Calculated properties

formula & space group & case & experiment & functional & remark & result \\
\hline
Sr3Si6N2O12 & P-3 & - & - & WC & - & hole effective mass (harmonic mean over directions) 2.056 m_e \\
NZr & P6$_{3}$/mmc, No. 194 & (10-10) surface, 5.5 Å slab & bulk NZr (phase not stated): band gap = 0 eV (metallic, no gap) & r2SCAN & - & theoretical band gap 0.00 eV \\
Cl$_{3}$CsGe & R3m, No. 160 & - & - & r2SCAN & - & mean clamped-ion dielectric constant 4.388; directionally averaged long-wavelength refractive index 2.095 \\
PtS$_{2}$Se$_{2}$Sn & Pm, No. 6 & 2D slab, 1-layer slab & - & PBE+D3(BJ) & - & cleaving energy 0.46 J m-2 \\
rhombohedral In$_{2}$O$_{3}$ & - & (0001) surface, 4.8 Å slab & - & PBE & doubtful: it includes the strain energy of another functional's geometry & surface energy γ 1.14 J m-2 \\
AgTi & P4/nmm, No. 129 & (110) surface, 6.0 Å slab & - & r2SCAN & - & density of states within about 0.2 eV of the Fermi energy 1.112 states/eV per atom \\
ScSi$_{4}$Zr$_{3}$ & Imm2, No. 44 & (100) surface, 7.6 Å slab & - & PBE & - & average nearest-neighbour interatomic distance 2.572 Å; film thickness measured between the outermost atomic centers 6.038 Å; shortest interatomic distance d$_{min}$ 2.391 Å \\
Se$_{4}$Tl$_{3}$V & I-43m, No. 217 & P$_{Se}$, dopant: P, 12.5% & - & revPBE & doubtful: the moment doesn't fit the electron count, so bands are partly filled on this k-mesh & total spin magnetic moment of the cell 0.890 μB; largest local magnetic moment (spin contribution) 0.324 μB \\